We ran GGA-PBEsol on HfZr3Mo2Si4 in Amm2 (-1% biaxial strain in the (001) plane) and found that its volume per atom is 16.4 Å^3/atom.

When RbTl3I4 in Cmmm is calculated with AM05, the volume per atom is 45.1 Å^3/atom.

When Mg2CoSn in P6_3/mmc is calculated with PET-OMat-S (machine-learned potential), the volume per atom is 18.4 Å^3/atom.

We ran GGA-PBEsol on Hf5Os4Co in P4/mmm (-1.5% biaxial strain in the (001) plane) and found that its volume per atom is 16.1 Å^3/atom.